unsupported (001) nanosheet comprising 6 cationic layers of orthorhombic Pca21-HfO₂, polar axis c, with 1 × (3 O replaced by 2 N) on each face per 26 Å² cell, faces named by its polarization as cut by r2SCAN+rVV10 (remark: not checked against measurements; the film left that phase as it relaxed, and what it became depends on the search; the k-mesh can miss a band edge) => IP of the P+ surface 7.00 eV, ionisation energy at the polarisation's negative face 5.62 eV, electron affinity χ of the positively poled surface 3.99 eV, electron affinity (negative polarization face) 2.61 eV, calculated bandgap energy (counting any surface states) 3.00 eV
free-standing (001) slab of monoclinic (P21/c) ZrO₂ with 8 cation layers, after adsorption of 2 H₂O per 27 Å² on each of the two surfaces by HSE06 on r2SCAN+rVV10 geometries (remark: not checked against measurements; sensitive to the arrangement of H; the k-mesh can miss a band edge) => average ionization potential of the two surfaces 7.14 eV, EA (average of both surfaces) 1.87 eV, calculated bandgap energy (counting any surface states) 5.28 eV
unsupported (100) nanosheet comprising 6 cationic layers of orthorhombic Pca21-Hf₀.₅Zr₀.₅O₂, c-axis polarization, alternating hafnium and zirconium planes, H₂O uptake of 1 per 26 Å² per side by r2SCAN+rVV10 (remark: the same calculation in HSE06 missed its lab check; sensitive to the arrangement of H; the k-mesh can miss a band edge) => ionization energy from the bulk VBM at the positive polar surface 7.08 eV, ionisation potential from the bulk valence band maximum at the negatively polarised face 7.29 eV